Computed values

a near-interfacial Si atom occupying one C site in a stack of SiO₂ on the polar planes of 4H-SiC (SiO₂/4H-SiC(0001̄) (C face) interface 2, site in the 4H-SiC 3.0 Å from the interface, 4 Si neighbours) was studied in TASK (remark: one site in one model; a metastable level in HSE06; the same calculation in HSE06 missed its lab check), where its thermodynamic transition level ε(0/-1) relative to the 4H-SiC valence band maximum equals 2.91 eV and its thermodynamic transition level ε(-1/-2) relative to the 4H-SiC valence band maximum equals 2.70 eV.